Calculated properties

(103̄)-oriented TlTeS surface [P2₁, no. 4]; r2SCAN+rVV10; E_surf 0.23 J/m²